Calculated properties

Formula  Space group  Functional  Remark  Result
Sn(100) on W-terminated WC(0001) (tungsten carbide structure)  -  r²SCAN+rVV10  -  reversible work per unit area to separate the interface into two free surfaces 3.09 J m⁻²; interfacial work of adhesion (bounded above by 2γ of the metal) 1.19 J m⁻²; contact angle 0 deg; interlayer distance at the interface 2.38 Å
GaAs/In0.25Al0.0625Ga0.6875As on In0.25Al0.0625Ga0.6875As(001)  -  HSE06+SOC  -  CBO (second layer relative to the first layer) -0.131 eV; VBO (first layer relative to the second layer) 0.0971 eV; calculated bandgap of the first layer 1.02 eV; calculated bandgap of the second layer 0.991 eV
interface of AgNbO3 with PbHf0.75Ge0.25O3 on AgNbO3(001)  -  a dielectric-dependent hybrid+SOC  this method failed a lab check: barrier for electrons  CBO (second layer relative to the first layer) 0.910 eV
Mg on a SiGe(110) substrate  -  r²SCAN with HSE06 band edges  this method failed a lab check: a barrier's change between two contacts on one III–V crystal; this method failed a lab check: a barrier's change between two nitrides or other such compounds on Si or Ge  ΦBn 0.628 eV; ΦBp 0.406 eV
hexagonal GaN(11-20)/CaSb2O6(10-12) interface  -  r²SCAN+rVV10 with HSE06 band edges  -  VBO (film relative to the substrate) 2.82 eV; CBO (film relative to the substrate) 1.21 eV
P63mc CdS(10-10) on Pm-3m BaSnO3(100)  -  r²SCAN+rVV10  -  work per unit area to separate the interface into two free surfaces 0.891 J m⁻²; minimum interfacial distance 2.23 Å; interface dipole (ID) 1.47 eV
Cd(10-10) on top of monoclinic Al2O3(100)  -  r²SCAN+rVV10  this method failed a lab check: work of separation  work per unit area to separate the interface into two free surfaces 0.428 J m⁻²
FePd(101) on top of TiO2(101) (P42/mnm)  -  r²SCAN+rVV10  -  minimum interfacial distance 2.05 Å; interface dipole (ID) 0.0522 eV
RuSi(110)/Nb2O5(001) interface  -  r²SCAN+rVV10 with HSE06 band edges  -  VBO (film relative to the substrate) 3.48 eV; CBO (film relative to the substrate) 0.0724 eV
In(101)–1L-WSe2 interface  -  r²SCAN+rVV10  -  ideal work of separation (unrelaxed) 0.396 J m⁻²; equilibrium interlayer distance deq 3.36 Å; WF of the contact 3.92 eV; change in vacuum level upon adsorption of the 2D material 0.0659 eV
Ag2F(01-11) on a cubic HfO2(111) substrate  -  r²SCAN+rVV10 with HSE06 band edges  this method failed a lab check: a barrier's change between two metals on one substrate  ΦBn 2.74 eV; ΦBp 2.69 eV
Y4GaN3  P63/mmc  r²SCAN  the crystal is unstable  energy released on reaction with solid Cu 0.87 eV per Cu atom